Simulation summary

PBE+D3(BJ) predicts that a sheet of 3R-MoS2 in R3m (2 layers) has a calculated band gap of 1.19 eV.

GGA-PBEsol predicts that Sb substituting for Ge in Si2CGe in P3m1 (1 in 9) has a lattice constant a of 3.436 Å, a lattice constant c of 5.963 Å, a mean distance from the doped site to its 4 nearest neighbours of 2.482 Å and a change in volume per atom of 1.574 %.

GGA-PBE predicts that WTiS2Te2 in P-6m2 has a density of states within about 0.4 eV of the Fermi level of 0.638 states/eV per atom and a largest spin moment on one atom of 0.000 μB.

rVV10 gives Fe substituting for W in 2H-WS2 in P63/mmc (1 in 8) a net spin moment of the cell of 2 μB and a largest spin moment on one atom of 1.772 μB.

r²SCAN predicts that Na3AgC2O6 in P-6m2 (remark: doubtful) has a hole mass (harmonic mean over directions) of 1.711 m_e.

GGA-PBE predicts that the point defect Cl_S (next to 2 Hf and 1 Sn) in a sheet of HfSnS4 (doped with 6.25% chlorine) has a density of states within about 0.4 eV of the Fermi level of 0.100 states/eV per atom.

GGA-PBEsol predicts that Y3AlN4 in R-3m has a volume of 12.8 Å³ per atom.

HSE gives an ilmenite-type magnesium metastannate(11-20) slab in R-3 (t_film = 5.3 Å) an ionization potential of 7.99 eV.